Calculated properties

## AgSn2Bi (space group P21/m), (001) surface, 11.1 Å film
TASK results
work function: 3.82 eV

## NiPdPtTe6 (space group P312, trigonal)
LAK results
calculated energy band gap: 0.00 eV

## Ti4Ni7AgAl4 (space group P-43m)
vdW-DF2 results
electronic DOS in a window of about ±0.4 eV centered on the Fermi energy: 0.798 states/eV per atom

## Cl2GeY2, S incorporated on the Cl sublattice (SCl) in a sheet, sublattice concentration 1/14
r²SCAN+D3(BJ)-ATM results
remark: doubtful
work function: 4.45 eV

## AgZn2GaO4 (space group I-42m), (100) surface, 4.8 Å film
HISS results
calculated energy band gap: 3.00 eV

## Mo5Nb3 (space group Im-3m, cubic), neutral missing Mo atom (VMo) (next to 2 Mo and 6 Nb), 32-atom supercell
HSE06 results
electronic DOS in a window of about ±0.4 eV centered on the Fermi energy: 0.561 states/eV per atom

## B2CoFe2Pt (space group Fmm2, orthorhombic), (110) face, 7.4 Å thin film
HSE06 results
electronic DOS in a window of about ±0.2 eV centered on the Fermi energy: 0.222 states/eV per atom
spin polarization near the Fermi level: 3.59 %
largest local spin magnetic moment μ_spin: 3.217 μB

## Ag7Al (space group P4/mmm), Zn substituting for Al, 1 in 4
HSE06 results
substitutional energy: 0.01 eV